- CH3CNCH(ads) → CH2CNCH(ads) + H(ads) on the Ir(111) surface: harmonic transition-state theory on rev-vdW-DF2 (remark: this method missed its lab check on barriers) log10 of the forward rate constant in s⁻¹ (200 °C) 7.7, log10 of the forward rate constant in s⁻¹ (300 °C) 8.6, log10 of the forward rate constant in s⁻¹ (400 °C) 9.2, log10 of the backward rate constant in s⁻¹ (300 °C, per site at unit coverages) 7.4
- reaction Ru(PhEt)(chd)* → Ru(PhEt)* + chd* on Ru(0001) precovered with 7.5 NH per nm², 1.59 nm² cell, PhEt: ethylbenzene, chd: 1,3-cyclohexadiene: harmonic transition-state theory on rev-vdW-DF2 (remark: this method missed its lab check on clean surfaces' barriers; DFT didn't follow the whole path; may be too fast, as any rise to the separated fragments isn't counted) log10 of the forward rate constant in s⁻¹ (200 °C) -9.8, log10 of the forward rate constant in s⁻¹ (300 °C) -5.9, log10 of the forward rate constant in s⁻¹ (400 °C) -3.1, log10 of the reaction probability per collision from the gas (300 °C, if the layer doesn't block it) -15.9
- dissociation of adsorbed MoO(OH)Br2 into adsorbed MoO2Br2 and H on Mo/N-terminated β-Mo2N(001): harmonic transition-state theory on optB88-vdW//rev-vdW-DF2 (remark: the same calculation in rev-vdW-DF2 missed its lab check on barriers) log10 of the forward rate constant in s⁻¹ (200 °C) 3.8, log10 of the forward rate constant in s⁻¹ (300 °C) 5.4, log10 of the forward rate constant in s⁻¹ (400 °C) 6.5, log10 of the backward rate constant in s⁻¹ (300 °C, per site at unit coverages) -2.4
- dissociation step *CH2NC → *CH2 + *CN on the (110) facet of IrAl terminated by both Al and Ir: harmonic transition-state theory on rev-vdW-DF2 (remark: this method missed its lab check on barriers) log10 of the forward rate constant in s⁻¹ (200 °C) 8.9, log10 of the forward rate constant in s⁻¹ (300 °C) 9.7, log10 of the forward rate constant in s⁻¹ (400 °C) 10.2, log10 of the backward rate constant in s⁻¹ (300 °C, per site at unit coverages) 9.6
- *NH3 + *F → *NH2 + *HF on Mo(111): harmonic transition-state theory on rev-vdW-DF2 (remark: this method missed its lab check on barriers; a lower minimum lies just before the saddle) log10 of the forward rate constant in s⁻¹ (200 °C, per site at unit coverages) 2.7, log10 of the forward rate constant in s⁻¹ (300 °C, per site at unit coverages) 4.3, log10 of the forward rate constant in s⁻¹ (400 °C, per site at unit coverages) 5.4
- C2H5 transfer from adsorbed Al(Me-amd)(C2H5) to the Al/Rh-terminated RhAl(110) surface to form adsorbed Al(Me-amd), Me-amd: N,N'-dimethylacetamidinate: harmonic transition-state theory on rev-vdW-DF2 (remark: this method missed its lab check on barriers) log10 of the forward rate constant in s⁻¹ (200 °C) 6.9, log10 of the forward rate constant in s⁻¹ (300 °C) 8.1, log10 of the forward rate constant in s⁻¹ (400 °C) 8.9, log10 of the backward rate constant in s⁻¹ (300 °C, per site at unit coverages) 7.2
- reaction TiCpCl3* + SiH3* → TiCpCl2* + SiH3Cl* on Si-terminated TiSi(210) (axes b < c < a): harmonic transition-state theory on RPBE//rev-vdW-DF2 log10 of the forward rate constant in s⁻¹ (200 °C, per site at unit coverages) 9.9, log10 of the forward rate constant in s⁻¹ (300 °C, per site at unit coverages) 10.3, log10 of the forward rate constant in s⁻¹ (400 °C, per site at unit coverages) 10.6, log10 of the backward rate constant in s⁻¹ (300 °C, per site at unit coverages) 8.4
- splitting of chemisorbed Al(CH3)BrCl into adsorbed Al(CH3)Br and a chlorine adatom on Al-terminated Al3Ti(110): harmonic transition-state theory on rev-vdW-DF2 (remark: this method missed its lab check on barriers) log10 of the forward rate constant in s⁻¹ (200 °C) 10.5, log10 of the forward rate constant in s⁻¹ (300 °C) 10.9, log10 of the forward rate constant in s⁻¹ (400 °C) 11.2, log10 of the backward rate constant in s⁻¹ (300 °C, per site at unit coverages) 12.3, log10 of the reaction probability per collision from the gas (300 °C) 0.0
- SiH2Cl* → SiHCl* + H* on the Si-terminated (10-11) surface of hexagonal MoSi2: harmonic transition-state theory on r2SCAN+rVV10//rev-vdW-DF2 (remark: the same calculation in rev-vdW-DF2 missed its lab check on barriers; a pose with a barely broken bond is lower; no saddle, as the path falls straight to the products) log10 of the forward rate constant in s⁻¹ (200 °C) 13.0, log10 of the forward rate constant in s⁻¹ (300 °C) 13.1, log10 of the forward rate constant in s⁻¹ (400 °C) 13.1
- reaction Ti(CH3CH(CH3)O)* + H* → Ti* + CH3CH(CH3)OH* on Si-terminated C54-TiSi2(111): harmonic transition-state theory on RPBE//rev-vdW-DF2 (remark: the saddle is only one stage's, and another may be higher; DFT didn't follow the whole path) log10 of the forward rate constant in s⁻¹ (200 °C, per site at unit coverages) -7.3, log10 of the forward rate constant in s⁻¹ (300 °C, per site at unit coverages) -3.7, log10 of the forward rate constant in s⁻¹ (400 °C, per site at unit coverages) -1.3, log10 of the backward rate constant in s⁻¹ (300 °C, per site at unit coverages) 12.5
- the reaction HCO* → CH* + O* on Co(0001): harmonic transition-state theory on rev-vdW-DF2 (remark: this method missed its lab check on barriers) log10 of the forward rate constant in s⁻¹ (200 °C) 6.3, log10 of the forward rate constant in s⁻¹ (300 °C) 7.5, log10 of the forward rate constant in s⁻¹ (400 °C) 8.3, log10 of the backward rate constant in s⁻¹ (300 °C, per site at unit coverages) 0.4
- the reaction CH2N* → CH2* + N* on Si-terminated MnP-type RhSi(011) (axes b < a < c): harmonic transition-state theory on r2SCAN+rVV10//rev-vdW-DF2 (remark: the same calculation in rev-vdW-DF2 missed its lab check on barriers) log10 of the forward rate constant in s⁻¹ (200 °C) -9.5, log10 of the forward rate constant in s⁻¹ (300 °C) -5.8, log10 of the forward rate constant in s⁻¹ (400 °C) -3.2, log10 of the backward rate constant in s⁻¹ (300 °C, per site at unit coverages) 3.0